[BEEF-vdW] Ti4NiGaN2 (space group P-6m2), (11-20) surface, 7.4 Å film (remark: doubtful: it includes the strain energy of another functional's geometry): surface energy = 2.04 J/m2
[optPBE-vdW] Ta₄Ir₅Zn intermetallic (space group P4/mmm), (110) slab, 8.1 Å film (remark: doubtful: it includes the strain energy of another functional's geometry): surface energy = 2.66 J/m2
[DFT-LDA] VMo₄ intermetallic (space group C2/m), (001) slab, 5.3 Å film (remark: doubtful: it includes the strain energy of another functional's geometry): surface energy = 3.47 J/m2
[HSE06 hybrid DFT] MgSnO₃ (magnesium tin oxide) (space group R3c), (11-20) slab, 5.3 Å film: surface energy = 1.55 J/m2
[GAM] Cd2ZnS3 (space group Pmn21), (010) surface, 12.1 Å film (remark: doubtful: it includes the strain energy of another functional's geometry): surface energy = 0.41 J/m2
[r2SCAN meta-GGA] Ni3Cu7 (space group C2/m), (010) surface, 3.5 Å film: surface energy = 2.02 J/m2
[r2SCAN meta-GGA] Ru₃Pt₂Ni intermetallic (space group Cm), (010) slab, 6.8 Å film (remark: doubtful): surface energy = 2.61 J/m2
[WC] CdF₂ (cadmium fluoride) (space group P4₂/mnm), (110) slab, 14.5 Å film (remark: doubtful: it includes the strain energy of another functional's geometry): surface energy = 0.40 J/m2
[PET-OMAD-S (machine-learned potential)] Hf₂As (hafnium arsenide) (space group P-62m), (10-10) slab, 6.2 Å film: surface energy = 1.58 J/m2
[PET-MAD-S 1.6 (machine-learned potential)] CaScHf₂N₄ (calcium scandium hafnium nitride) (space group Imma), (110) slab, 4.6 Å film: surface energy = 1.26 J/m2
[vdW-DF2] Mg₃Y₃PdCu₂ intermetallic (space group P-62m), (10-10) slab, 6.4 Å film (remark: doubtful: it includes the strain energy of another functional's geometry): surface energy = 1.17 J/m2
[GGA-PBEsol] Cu₃Al₅ intermetallic (space group C2/m), (100) slab, 4.6 Å film: surface energy = 1.24 J/m2
[HISS] PtAu₃ intermetallic (space group P-6m2), (11-20) slab, 8.4 Å film (remark: doubtful: it includes the strain energy of another functional's geometry): surface energy = 1.27 J/m2
[r2SCAN meta-GGA] Ta₃Mo₂Fe intermetallic (space group P4/mmm), (110) slab, 4.5 Å film (remark: doubtful): surface energy = 2.77 J/m2
[r²SCAN+SOC] ZrPtPdIn intermetallic (space group F-43m), (110) slab, 4.6 Å film (remark: doubtful: it includes the strain energy of another functional's geometry): surface energy = 1.36 J/m2
[HSE06 hybrid DFT] KBiO₂ (potassium bismuth oxide) (space group C2/c), (100) slab, 15.9 Å film: surface energy = 0.43 J/m2